Calculated properties

Cu4Ni4Pt (I4/mmm, #139); DFT (PBEsol); elastic stiffness constant C33: 266.3 GPa; elastic stiffness constant C44: 119.7 GPa; ν (Hill average): 0.335; longitudinal sound speed in the polycrystalline material: 5.296 km s⁻¹; aggregate shear-wave velocity V_S: 2.641 km s⁻¹; Debye temperature (elastic): 393.1 K
arsenopyrite-type RhP2 (P21/c, #14), substitutional nickel on the rhodium site, 1 of 12 replaced; HSE06 hybrid DFT; theoretical E_LUMO − E_HOMO: 0.000 eV
NiCo4(001) surface (C2/m, #12), 10.5 Å thick film; DFT (PBEsol); WF: 4.6 eV
Zn2BeS3(010) surface (Imm2, #44), 21.9 Å thick film; DFT (PBEsol); electron affinity (EA): 3.2 eV
FeB(001) surface (Pnma, #62), 7.9 Å thick film; DFT (PBEsol); WF: 4.8 eV; vs expt.: FeB (Pnma): work function = 3.6 eV
bridgmanite (MgSiO3) (Pnma, #62), substitutional cobalt on the magnesium site, 1 of 8 replaced; HSE12s; theoretical largest E_g near the Fermi energy: 6.817 eV; theoretical E_LUMO − E_HOMO: 6.817 eV; total magnetic moment per cell: 3 μB; largest single-site spin moment (m_max): 2.693 μB; vs expt.: undoped MgSiO3 (enstatite, Pbca): band gap = 8.8 eV (300 K, normal-incidence specular reflectance)
Pd7Fe (Fm-3m, #225), neutral nitrogen interstitial, 32-site supercell, μ_Fe at the Fe-rich limit; HSE06 hybrid DFT (remark: doubtful: it includes the strain energy of another functional's geometry); E_f: 2.1 eV
Zn3Mg3S5Se (Cm, #8), neutral sulfur-site vacancy (site 2 of 3), 36-atom simulation cell, with respect to the elemental phases; HSE06 hybrid DFT; E_f: 4.2 eV
Sn4S7Te (Pm, #6), neutral tin-on-sulfur antisite (site 4 of 7), 24-atom simulation cell, with respect to the elemental phases; r²SCAN+SOC (remark: doubtful: it includes the strain energy of another functional's geometry); E_f: 2.0 eV
AuRu3Ir4Ca4 (P2/m, #10); DFT (PBEsol); aggregate shear-wave velocity V_S: 2.139 km s⁻¹; Debye temperature (elastic): 275.1 K
EuRbS2O8 (C2/c, #15), neutral sulfur-site vacancy, 48-atom simulation cell; r2SCAN meta-GGA; total magnetic moment per cell: 26 μB; largest single-site spin moment (m_max): 6.239 μB
La2CuGa4Al3 (C222); r2SCAN meta-GGA; lattice constant a: 6.128 Å; b lattice parameter: 6.136 Å; lattice parameter c: 10.59 Å
Ag2SiSeTe2 (Cmc21); HSE06 hybrid DFT; V/N: 29 Å³/atom
Al5AuNi2 (P2, #3); DFT (PBEsol); electronic density of states near the Fermi level (within about 0.4 eV): 0.315 states/eV per atom
Hf2Ta3VC6 (C2/m), (100) surface, 9.4 Å film; HSE06 hybrid DFT; theoretical E_gap: 0.0 eV
GaNa4I5 (C2/m, #12); PET-OMat-S (machine-learned potential); V/N: 35 Å³/atom